CdCl2 [R-3m] was studied in DFT-LDA (remark: doubtful), where its harmonic mean of the directional hole effective masses equals 1.275 m0.
Within PW91, F5Li3Na2 [I4/mmm, No. 139] ((001) plane strained biaxially by -3%) (remark: doubtful) is found to have a harmonic mean of the directional hole effective masses of 2.946 m0.
PbSnBr2I2 [Pm] was studied in DFT (r2SCAN) (remark: doubtful), where its harmonic mean of the directional hole effective masses equals 2.475 m0.
Within DFT (PBEsol), S4SnSr2 [Ama2, No. 40] (+1% [100] uniaxial strain) is found to have a harmonic mean of the directional hole effective masses of 1.312 m0, a total energy per atom referenced to zero strain of 0.287 meV/atom and a σ (uniaxial, tension positive) of 0.380 GPa.
Al2AsSb [R3m, No. 160] was studied in DFT (PBE), where its harmonic mean of the directional hole effective masses equals 0.176 m0, its G_VRH equals 33.07 GPa, its Young's modulus (Voigt–Reuss–Hill average) equals 82.93 GPa, its elastic stiffness coefficient c11 equals 104.7 GPa and its elastic stiffness coefficient c12 equals 33.30 GPa.
Within DFT (PBEsol), Al3As4Ga3P2 [Cm, No. 8] is found to have a harmonic mean of the directional hole effective masses of 0.192 m0.
Al2BiLaO6 [R32, No. 155] ((0001) plane strained biaxially by -1.5%) was studied in DFT (PBE) (remark: doubtful), where its harmonic mean of the directional hole effective masses equals 2.012 m0.
Within DFT (PBE), Cl6KNa2Sb [P4/m, No. 83] (remark: doubtful) is found to have a harmonic mean of the directional hole effective masses of 0.509 m0.
Within PBE+D3, As2HLiO6 [R32, No. 155] is found to have a harmonic mean of the directional hole effective masses of 0.324 m0.
Within DFT (PBEsol), Ga2Al2GeO8 [C2/m] (-0.5% uniaxial strain along [010]) is found to have a harmonic mean of the directional hole effective masses of 2.807 m0, a total energy per atom referenced to zero strain of 0.286 meV/atom and a σ (uniaxial, tension positive) of -1.604 GPa.
geikielite (MgTiO3) [R-3] was studied in LAK (remark: doubtful), where its harmonic mean of the directional hole effective masses equals 2.388 m0.
Li7O6Sb [R3, No. 146] (strained +3.6% in shear between [1-100] and [11-20]) was studied in DFT (PBEsol) (remark: doubtful), where its harmonic mean of the directional hole effective masses equals 3.876 m0.
GaAlO3 [R3m] was studied in PBE+D3, where its harmonic mean of the directional hole effective masses equals 0.785 m0.
Within DFT (PBEsol), Al2B3GaN6 [P3m1, No. 156] (strained +4.5% in shear between [11-20] and [1-100]) is found to have a harmonic mean of the directional hole effective masses of 0.709 m0, a total energy per atom referenced to zero strain of 6.581 meV/atom and a shear stress σs of 5.439 GPa.
Measurements on unstrained O2Ti (anatase, I41/amd) find a hole mass of 0.8 m_e (298 K). Within DFT (PBE), O2Ti [P6222, No. 180] ((10-10) plane strained biaxially by -1%) (remark: doubtful) is found to have a harmonic mean of the directional hole effective masses of 1.732 m0.
Within PW91, Ba2HfO6Pb [Fm-3m, No. 225] (cell parameters taken from Ba2PbTiO6) (remark: doubtful) is found to have a harmonic mean of the directional hole effective masses of 1.242 m0.